monoclinic HfO2 (P21/c), Mn on the Hf site (Mn_Hf), net spin moment: 5 μB for charge +2, 4 μB for charge +1 by HSE06 hybrid DFT (remark: the spin is unsure; the host also self-traps holes; such barriers missed their lab check, and real ones can be far lower) => classical hole capture barrier at charge +1 from the configuration coordinate diagram 0.13 eV
4H-SiC (P63mc), Ir at an interstitial site (Ir_i), net spin moment: 1 μB for charge 0, 0 μB for charge -1 by HSE06 hybrid DFT (remark: from an extrapolated curve; such barriers missed their lab check, and real ones can be far lower) => classical hole capture barrier at charge -1 from the configuration coordinate diagram 1.95 eV
Si2N2O (Cmc21), Zn on Si's site, net spin 3 μB at charge +1 and 2 μB at charge 0, in a metastable form at charge 0 by DD-r²SCAN (remark: the spin is unsure; from an extrapolated curve; such barriers missed their lab check, and real ones can be far lower) => classical hole capture barrier at charge 0 from the configuration coordinate diagram 0.06 eV
2H-AlN, Y–vacancy defect pair (Y_Al–V_Al), spin-polarized, total moment 2 μB at charge state -1 and 1 μB at charge state -2, not the lowest-energy structure but a metastable one at charge state -1 by r2SCAN meta-GGA (remark: from an extrapolated curve; such barriers missed their lab check, and real ones can be far lower) => classical hole capture barrier at charge -2 from the configuration coordinate diagram 1.10 eV
monoclinic ZrO2 (P21/c), H at an interstitial site (H_i), spin-polarized, total moment 1 μB at charge state 0 and 0 μB at charge state -1, not the lowest-energy structure but a metastable one at charge state 0 by r2SCAN meta-GGA (remark: one charge is never the lowest (negative U); the host also self-traps holes; from an extrapolated curve; such barriers missed their lab check, and real ones can be far lower) => classical hole capture barrier at charge -1 from the configuration coordinate diagram 0.07 eV
alpha-quartz SiO2 (P3221), interstitial O (O_i), spin-polarized, total moment 1 μB at charge state -1 and 0 μB at charge state -2, not the lowest-energy structure but a metastable one at charge state -2 by HISS (remark: from an extrapolated curve; such barriers missed their lab check, and real ones can be far lower) => classical hole capture barrier at charge -2 from the configuration coordinate diagram 2.25 eV
wurtzite GaN (P63mc), Ni at an interstitial site (Ni_i), net spin moment: 2 μB for charge +2, 1 μB for charge +1 by HSE06 hybrid DFT (remark: such barriers missed their lab check, and real ones can be far lower) => classical electron-capture energy barrier from the crossing of the configuration-coordinate curves, initial charge +2 0.71 eV, Marcus-theory energy barrier to electron capture, initial charge +2 0.27 eV, classical hole capture barrier at charge +1 from the configuration coordinate diagram 0.03 eV, ΔEb for h⁺ capture (Marcus), initial charge state +1 0.03 eV
diamond cubic Si (Fd-3m), Ga on Si's site next to interstitial C, net spin 1 μB at charge 0 and 0 μB at charge -1, in a metastable form at charge -1 by DD-r²SCAN (remark: such barriers missed their lab check, and real ones can be far lower) => classical electron-capture energy barrier from the crossing of the configuration-coordinate curves, initial charge 0 0.01 eV, Marcus-theory energy barrier to electron capture, initial charge 0 0.01 eV
InGaZnO4 (P2/m), oxygen–zinc divacancy (V_O–V_Zn), cation-ordered structure, O site coordinated by 2 Ga + 2 Zn, average distance 1.99 Å, total magnetic moment 0 μB for q = +2 and 1 μB for q = +1, metastable configuration for q = +1 by HSE06 hybrid DFT (remark: one charge is never the lowest (negative U); such barriers missed their lab check, and real ones can be far lower) => classical hole capture barrier at charge +1 from the configuration coordinate diagram 0.46 eV
beta-Si3N4 (P63/m), Rh on Si's site, net spin 3 μB at charge -2 and 2 μB at charge -3, in a metastable form at charge -3 by r2SCAN meta-GGA (remark: a lower electronic state was found; one charge is never the lowest (negative U); one vibration describes it poorly; from an extrapolated curve; such barriers missed their lab check, and real ones can be far lower) => classical hole capture barrier at charge -3 from the configuration coordinate diagram 2.49 eV
diamond-cubic Ge (Fd-3m), N on Ge's site, net spin 1 μB at charge 0 and 0 μB at charge -1, in a metastable form at charge 0 by HSE06 hybrid DFT (remark: from an extrapolated curve; such barriers missed their lab check, and real ones can be far lower) => classical hole capture barrier at charge -1 from the configuration coordinate diagram 0.00 eV, ΔEb for h⁺ capture (Marcus), initial charge state -1 0.00 eV
beta-Ga2O3, Cr on the Ga site (Cr_Ga), at the Ga site with 6 O neighbors (average distance 2.00 Å), spin moment 1 μB in the +2 charge state and 2 μB in the +1 charge state, with the +2 charge state in a metastable structure by HISS (remark: may be a broken-symmetry spin state; the carrier changes its orbital on the way; the host also self-traps holes; such barriers missed their lab check, and real ones can be far lower) => classical hole capture barrier at charge +1 from the configuration coordinate diagram 0.14 eV, ΔEb for h⁺ capture (Marcus), initial charge state +1 0.13 eV
wurtzite ZnO, vacancy–H defect pair (V_O–H_i), spin-polarized, total moment 0 μB at charge state +3 and 1 μB at charge state +2, not the lowest-energy structure but a metastable one at charge state +3 by HSE06 hybrid DFT (remark: one charge is never the lowest (negative U); the pair isn't bound at some charges; one vibration describes it poorly; from an extrapolated curve; such barriers missed their lab check, and real ones can be far lower) => classical electron-capture energy barrier from the crossing of the configuration-coordinate curves, initial charge +3 0.00 eV, Marcus-theory energy barrier to electron capture, initial charge +3 0.00 eV, ΔEb for h⁺ capture (Marcus), initial charge state +2 0.00 eV
alpha-Al2O3, interstitial O (O_i), net spin moment: 1 μB for charge -1, 0 μB for charge -2 by HISS (remark: one charge is never the lowest (negative U); from an extrapolated curve; such barriers missed their lab check, and real ones can be far lower) => classical hole capture barrier at charge -2 from the configuration coordinate diagram 0.26 eV
HfZrO4 (Pc), vacancy of Zr, net spin 1 μB at charge -1 and 0 μB at charge -2 by HSE06 hybrid DFT (remark: the carrier changes its orbital on the way; such barriers missed their lab check, and real ones can be far lower) => classical electron-capture energy barrier from the crossing of the configuration-coordinate curves, initial charge -1 0.87 eV, Marcus-theory energy barrier to electron capture, initial charge -1 0.81 eV
A-type La2O3, Zn on the La site (Zn_La), net spin moment: 0 μB for charge -1, 1 μB for charge -2 by r2SCAN meta-GGA (remark: one charge is never the lowest (negative U); one vibration describes it poorly; the host also self-traps holes; such barriers missed their lab check, and real ones can be far lower) => classical hole capture barrier at charge -2 from the configuration coordinate diagram 2.19 eV